Calculated properties

r2SCAN+rVV10 gives the trigonal Cs6HgO2 (10-12) surface in P-31m a workfunction of 1.71 eV.
r2SCAN predicts that the hexagonal MnBe2 (11-22) surface in P63/mmc has a workfunction of 4.49 eV.
r2SCAN gives the ThCr2Si2-type LaCo2Si2 (103) surface in I4/mmm a workfunction of 3.64 eV.
r2SCAN predicts that the (010) surface of HfFeAl in Cmcm has a workfunction of 4.01 eV.
r2SCAN gives the orthorhombic LaEr2Si4 (001) surface in Immm a workfunction of 2.65 eV.
r2SCAN predicts that the tetragonal MgSn (101) surface in P4/mmm has a workfunction of 3.89 eV.
r2SCAN predicts that the B27-titanium monoboride (211) surface has a workfunction of 3.80 eV.
r2SCAN+rVV10 gives the orthorhombic Sc2Si (101) surface in Pnma a workfunction of 3.57 eV.
r2SCAN gives the (112) surface of SrAg2Bi2 in P4/nmm a workfunction of 4.03 eV.
r2SCAN+rVV10 gives the orthorhombic Sr2SnBi2 (011) surface in Immm a workfunction of 3.71 eV.
r2SCAN+rVV10 gives the (113) surface of HoNiIn5 in P4/mmm (no spin) a workfunction of 4.08 eV.
PBEsol gives the hexagonal Li2BaPb3 (20-21) surface in P6/mmm a workfunction of 3.29 eV.
r2SCAN gives the hexagonal W5N6 (10-11) surface in P63/mcm a workfunction of 4.56 eV.
r2SCAN predicts that the (20-1) surface of Fe7Ge3 in C2/m has a workfunction of 4.54 eV.
r2SCAN gives the monoclinic V5C2 (30-1) surface in C2/c a workfunction of 4.06 eV.
r2SCAN gives the tetragonal Tm2CdGe2 (110) surface in P4/mbm a workfunction of 3.82 eV.